Calculated properties

Compound, Space group, Case, Functional, Perpendicular relaxation of the outermost sulfur atoms away from the slab's central plane [Å]
yttrium sesquisulfide (Y2S3), Pnma, "(101) face, terminated by S over S and YS", r²SCAN, -0.01